First-principles data

La3YO6 in P3m1, -0.5% biaxial strain in the (0001) plane / HSEsol / calculated band gap: 5.39 eV
Sc2GaAlO6 in P-6m2, -2.25% uniaxial strain along [1-100], other dimensions held / B3LYP / calculated band gap: 5.51 eV